Computed values

compound & symmetry & case & method & remark & result \\
\hline
SbAsO3 & - & neutral arsenic on the antimony site (AsSb) in a sheet, calculated in a cell of 30 atoms & r²SCAN+D3(BJ)-ATM & doubtful & E_vac − E_VBM 6.30 eV \\
Mg6PtAg2 & P-3m1 & (10-11) surface, 11.0 Å film & mBEEF & - & calculated E_gap 0.00 eV \\